Calculated properties

GaAlZn₄Sr₂Ge₂ [Amm2] | r2SCAN+SOC | DOS within ~0.2 eV of EF 0.224 states/eV per atom
CV₂ [P3̄m1], +2.4% uniaxial strain along [11-20] | HSE06 (remark: doubtful: the cells may differ in a second way, such as a distortion that only some of them made, so their differences needn't come from the stated change) | DOS within ~0.2 eV of EF 0.305 states/eV per atom | mean Fermi speed 4.938 10⁵ m/s | E_strain -3.457 meV per atom | stress along the uniaxial loading direction (positive for tension) 1.375 GPa
Sb₂CrO₂Se₃ [I4/mmm] | BEEF-vdW | DOS within ~0.2 eV of EF 0.612 states/eV per atom | DOS spin polarization near EF 50.07 % | maximum atom-resolved spin moment 3.120 μ_B
intermetallic TiMo₇ [P4/mmm] | r²SCAN | DOS within ~0.2 eV of EF 0.493 states/eV per atom
intermetallic Ag₃Pt [I4/mmm] | WC | DOS within ~0.2 eV of EF 0.303 states/eV per atom | mean Fermi speed 8.935 10⁵ m/s
CuAl2-type In2Cu [I4/mcm], +4.5% shear strain between [001] and [100] | vdW-DF-cx | DOS within ~0.2 eV of EF 0.364 states/eV per atom | E_strain 2.850 meV per atom | shearing stress (τ) 1.198 GPa
Sr₂MnO₃ (strontium manganese oxide) [Immm], -1% uniaxial strain along [010] | r²SCAN | DOS within ~0.2 eV of EF 0.110 states/eV per atom | DOS spin polarization near EF 5.66 % | maximum atom-resolved spin moment 3.181 μ_B | E_strain 1.065 meV per atom | stress along the uniaxial loading direction (positive for tension) -2.092 GPa
TaRhNi4 [F-43m], -1.5% biaxial strain in the (001) plane | SCAN+rVV10 | DOS within ~0.2 eV of EF 0.997 states/eV per atom